Computed values

Crystal & System & Theory & Remark & Result \\
\hline
bare (0001) β-Si3N4 & F atom (in F4Mo; bonded to Mo; F-Mo 1.82 Å) of reacted MoF6 (split into F3Mo (on N) and 3 × F (on Si)), θ = 0.67 nm⁻² & PBEsol ΔSCF on r2SCAN+rVV10 geometries & not checked against measurements; the surface is metastable, as it has a lower form; other products may be lower; less sure, as electrons probably drifted into a level that the hole pulls down & F 1s binding energy shift relative to F bonded to Mo in gas-phase MoF6 -1.34 eV \\
Cu(111) (clean surface) & F atom (bonded to C; F-C 1.36 Å; one of 4 alike) of intact adsorbed hexafluorobutadiene, θ = 1.14 nm⁻² & r2SCAN ΔSCF on r2SCAN+rVV10 geometries & not checked against measurements & EB(F 1s) plus adsorbate-free surface work function, minus EB of F bonded to C in gaseous C4F6 (F–C 1.31 Å) -4.12 eV; initial-state part of the F 1s shift (relative to F bonded to C in gaseous C4F6, F-C 1.31 Å, after adding the adsorbate-free surface's work function) -1.51 eV; final-state (screening) part of the F 1s shift (relative to F bonded to C in gaseous C4F6, F-C 1.31 Å, after adding the adsorbate-free surface's work function) -2.61 eV \\
Ir(111), with a quarter layer of O in fcc hollows (2×2) & F atom (bonded to Ti; one of 2 alike) of intact adsorbed TiF4, coverage 0.98 per nm² & RPBE ΔSCF on r2SCAN+rVV10 geometries & not checked against measurements; partly dissociated, with a bond stretched by over 18%; a bond of the surface opens & F 1s binding energy shift relative to F bonded to Ti in gas-phase TiF4 (work function of the adsorbate-free surface added) -4.08 eV \\
p(2×2) asymmetric-dimer reconstruction of clean Ge(100) & F atom (bonded to C; F-C 1.37 Å; one of 4 alike) of intact adsorbed hexafluorobutadiene, θ = 0.78 nm⁻² & r2SCAN ΔSCF on r2SCAN+rVV10 geometries & not checked against measurements & F 1s core-electron binding-energy shift relative to molecular C4F6 in the gas phase, F bound to C at 1.31 Å -3.64 eV; initial-state part of the F 1s shift (relative to F bonded to C in gaseous C4F6, F-C 1.31 Å) -1.58 eV; final-state (screening) part of the F 1s shift (relative to F bonded to C in gaseous C4F6, F-C 1.31 Å) -2.06 eV \\
bare W(110) & F atom (bonded to 2 W of the surface; one of 2 alike) of reacted hexafluorobutadiene (split into 3 × F (on W) and C4F3 (on W)), coverage 0.88 per nm² & PBEsol ΔSCF on r2SCAN+rVV10 geometries & not checked against measurements; other products may be lower & core-level F 1s binding-energy shift (relative to F bonded to C in gaseous C4F6, a weighted mean over 6 such atoms, after adding the adsorbate-free surface's work function) -5.02 eV \\
Si0.5Ge0.5(100) with all dimers as OH–Si–Ge–H, alternating in orientation along the row & F atom (in F5W; bonded to W; accepting an H bond from O; one of 5 alike) of the adsorbed product of the step O-H* + WF6 → O-WF5* + HF, θ = 0.82 nm⁻² & PBEsol ΔSCF on r2SCAN+rVV10 geometries & not checked against measurements; one random arrangement of the alloy; the product may have lower forms; less sure, as electrons probably drifted into a level that the hole pulls down & F 1s binding energy shift relative to F bonded to W in gas-phase WF6 -3.55 eV \\
amorphous InGaZnO4 with 6.9 OH per nm² & F atom (in a molecule with no bond to the surface; bonded to H; accepting 2 H bonds from O, donating an H bond to O) of intact adsorbed HF, coverage 0.86 per nm² & HSE06 ΔSCF on r2SCAN+rVV10 geometries & not checked against measurements; one small patch, and a learned potential made the glass; the surface is metastable, as it has a lower form; at best metastable, as a reacted form is lower; a bond of the surface opens & F 1s binding energy shift relative to F bonded to H in gas-phase HF -4.92 eV \\
bare RuAl(110) & F atom (bonded to Al and Ru of the surface) of reacted ClF3 (split into Cl (on Al and Ru), F (on Al and Ru) and 2 × F (on Al)), coverage 1.00 per nm² & PBEsol ΔSCF on r2SCAN+rVV10 geometries & not checked against measurements; other products may be lower & ΔEB(F 1s) + Φ(adsorbate-free surface), relative to the average over 3 F bonded to Cl in gaseous ClF3 -4.15 eV \\